Computed values

Formula  Case  Theory  Remark  Core-level Ga 2p3/2 binding-energy shift (relative to the substrate's own line) [eV]
bare amorphous InGaZnO4  surface Ga atom (bonded to 3 O, and to Cl of the adsorbate; 1.2 Å below the adsorbate-free surface's top heavy atom) beside intact adsorbed TaCl5, coverage 0.86 per nm²  HSE06 ΔSCF on r²SCAN+rVV10 geometries  its lab check passed, but had no case like this; one small patch, and a learned potential made the glass; partly dissociated, with a bond stretched by over 18%; a bond of the surface opens  0.96